Simulation summary

| compound | symmetry | case | measured | theory | remark | result |
|---|---|---|---|---|---|---|
| (100) Cu1 La1 Zr1 surface | Cmcm | 10.1 Å thick film | - | r2SCAN meta-GGA | - | surface energy γ 1.16 J/m^2 |
| Pd1 Pt4 Zr1 | Cmcm | - | - | DFT (PBEsol) | - | D(E) averaged from about 0.4 eV below to about 0.4 eV above E_F 0.636 states/eV per atom; VRH shear modulus G 95.68 GPa; Young's modulus (Voigt–Reuss–Hill average) 254.0 GPa; Poisson's ratio ν_H in the Hill approximation 0.327; polycrystalline longitudinal elastic wave velocity v_l 4.632 km s⁻¹; polycrystalline shear wave velocity 2.348 km s⁻¹ |
| (100) La2 P1 Sb2 Sc2 surface | I4/mmm | 7.2 Å thick film | - | DFT (PBEsol) | - | E_vac − E_F 3.35 eV |
| SnGe3Se3Te | Pm | Sb substituting for Ge (site 3 of 3), 16.7% Sb | - | r2SCAN+rVV10 | - | unit cell dimension a 4.622 angstrom; unit-cell edge length b 4.002 angstrom; lattice parameter c 11.32 angstrom; mean dopant-site bond length (CN = 3) 2.889 angstrom; per-atom volume change ΔV/V_0 0.971 % |
| Pt1 Sn3 Sr3 | P-1 | neutral N interstitial, 28-atom host supercell, chemical potentials taken from the elemental phases | - | SevenNet-0 (machine-learned potential) | - | defect formation energy 0.13 eV |
| Cu2 Ge1 K2 S4 | P2/c | substitutional Si on the Ge site, sublattice concentration 1/4 | undoped Cu2 Ge1 K2 S4 (monoclinic): band gap = 2.3 eV (single crystal) | HSE06 hybrid DFT | - | calculated largest E_g near the Fermi energy 2.728 eV; calculated energy gap between occupied and unoccupied states 2.728 eV |
| Hf4 O1 | Pm-3m | substitutional Ti on the Hf site (14-fold site), sublattice concentration 1/32 | - | optB88-vdW | doubtful: it includes the strain energy of another functional's geometry | substitutional energy 0.12 eV |
| C7 Si4 Ti3 | R3m | - | - | PET-OMat-S+D3(BJ) (machine-learned potential) | - | E_form -0.13 eV/atom |